Sn3Te2Se in Pnma was studied in r²SCAN's bands fitted to HSE06's (with spin-orbit coupling), where its SOC-included HSE06 gap of the input bands equals 0.62 eV.
NiAs-type MgPo was studied in r²SCAN's bands fitted to HSE06's (with spin-orbit coupling), where its SOC-included HSE06 gap of the input bands equals 0.16 eV.
Within r²SCAN's bands fitted to HSE06's (with spin-orbit coupling), InGe$_{2}$SbTe$_{6}$ in R3 (temperature: 600, bands: hse06, carriers: holes, doping: 19) is found to have a SOC-included HSE06 gap of the input bands of 0.93 eV.
Sn$_{4}$PbZnNa$_{2}$ in Cc (temperature: 600, bands: hse06, carriers: holes, doping: 19) was studied in r²SCAN's bands fitted to HSE06's (with spin-orbit coupling), where its SOC-included HSE06 gap of the input bands equals 0.49 eV.